First-principles data

According to ωB97X-D3(BJ), the product complex of the gas-phase reaction Al(CH3CH(CH3)O)(CH3)2 + Si(OOH)(OSiH3)3 → Al(OOSi(OSiH3)3)(CH3)2 + CH3CH(CH3)OH (singlet; second reactant: a molecular model of a hydroperoxide; surface modeled: silica) has a H-O distance (bond that the reaction forms) of 0.98 Å and a H-O Mayer bond order (bond that the reaction forms) of 0.89.